First-principles data

amorphous Si3N4 with surface densities of 4.3 NH2 and 4.3 NH per nm², bis(ethylbenzene)molybdenum adsorbed on a full inhibitor layer of acetylacetone (enol) (bound by Hacac + NH2* → C5H7O2* + NH3; 3.4 per nm²), less one molecule per cell,, 1.16 nm² supercell, gas pressure 10 Pa by transition-state theory on HSE06-D3(BJ)//r²SCAN+rVV10 (remark: not checked against measurements; crowded by its periodic images; one patch of a glass that a learned potential made; the slab has a lower form; with estimated vibrations) -> lg θ_eq for molecular adsorption at 250 °C, with no reactions considered -6.9
bare molybdenum(110), tetrakis(dimethylamido)molybdenum adsorbed on a full inhibitor layer of acetylacetone (enol) (bound by Hacac → C5H7O2* + ½ H2; 3.3 per nm²), less one molecule per cell,, 1.54 nm² supercell, gas pressure 10 Pa by transition-state theory on optB88-vdW//r²SCAN+rVV10 (remark: not checked against measurements; with estimated vibrations) -> lg θ_eq for molecular adsorption at 250 °C, with no reactions considered -4.7
clean (100)-oriented TiN surface, bis(cyclopentadienyl)dihydridomolybdenum adsorbed on a full inhibitor layer of acetic acid (bound by AcOH → C2H3O2* + ½ H2; 5.6 per nm²), less one molecule per cell,, 1.78 nm² supercell, gas pressure 10 Pa by transition-state theory on rev-vdW-DF2//r²SCAN+rVV10 (remark: not checked against measurements; with estimated vibrations) -> lg θ_eq for molecular adsorption at 250 °C, with no reactions considered -4.3
bare W(110), trichloro(cyclopentadienyl)hafnium adsorbed on a full inhibitor layer of bis(dimethylamino)dimethylsilane (bound by SiMe2(NMe2)2 → SiC4H12N* + C2H6N*; 1.3 per nm²), 1.48 nm² cell, gas at 10 Pa by transition-state theory on rev-vdW-DF2//r²SCAN+rVV10 (remark: not checked against measurements; with estimated vibrations) -> lg θ_eq for molecular adsorption at 250 °C, with no reactions considered -10.2
amorphous Al2O3 with 7.2 OH per nm², MoOCl4 adsorbed on a full inhibitor layer of ethanol (bound by EtOH + OH* → C2H5O* + H2O; 5.4 per nm²), 1.11 nm² cell, gas at 10 Pa by transition-state theory on r²SCAN+rVV10 (remark: not checked against measurements; one patch of a glass that a learned potential made; the slab has a lower form; with estimated vibrations) -> lg θ_eq for molecular adsorption at 400 °C, with no reactions considered -9.7
amorphous SiO2 surface bearing 4.1 OH groups per nm², tricarbonyl(1,3-cyclohexadiene)ruthenium adsorbed on a full inhibitor layer of bis(dimethylamino)dimethylsilane (bound by SiMe2(NMe2)2 + H* → SiC4H12N* + C2H7N; 2.1 per nm²), 1.45 nm² supercell, gas pressure 10 Pa by transition-state theory on ωB97M-V//r²SCAN+rVV10 (remark: not checked against measurements; one patch of a glass that a learned potential made; the slab has a lower form; with estimated vibrations) -> lg θ_eq for molecular adsorption at 250 °C, with no reactions considered -7.2
bare Cu(111), (cyclopentadienyl)tris(dimethylamido)hafnium adsorbed on a full inhibitor layer of CF3COOH (bound by CF3COOH → C2O2F3* + ½ H2; 6.1 per nm²), 1.48 nm² cell, gas at 10 Pa by transition-state theory on optB88-vdW//r²SCAN+rVV10 (remark: not checked against measurements; the adsorbed precursor is ionized, so this holds only at about one per cell; with estimated vibrations) -> lg θ_eq for molecular adsorption at 250 °C, with no reactions considered -3.1
amorphous HfO2 surface bearing 6.7 OH groups per nm², tetrakis(dimethylamido)hafnium adsorbed on a full inhibitor layer of (dimethylamino)trimethylsilane (bound by SiMe3(NMe2) + H* → SiC3H9* + C2H7N; 2.5 per nm²), less one molecule per cell,, 1.19 nm² supercell, gas pressure 10 Pa by transition-state theory on rev-vdW-DF2//r²SCAN+rVV10 (remark: not checked against measurements; one patch of a glass that a learned potential made; with estimated vibrations) -> lg θ_eq for molecular adsorption at 250 °C, with no reactions considered -7.4
bare ruthenium(0001), CF3COOH adsorbed, 1.01 nm² supercell, gas pressure 10 Pa by transition-state theory on rev-vdW-DF2//r²SCAN+rVV10 (remark: this method missed its lab check on desorption) -> lg θ_eq for molecular adsorption at 250 °C, with no reactions considered -4.0